DFT results

1. VSi$_2$ [P6$_2$22], random distribution of silicon vacancies, 5.8 per 100 lattice sites, i.e. 9% of the Si sublattice, ferromagnetic initialization: PBEsol minimum V–V nearest-neighbor distance 2.90 Å, d$_{min}$(V–Si) 2.40 Å, minimum Si–Si nearest-neighbor distance 2.39 Å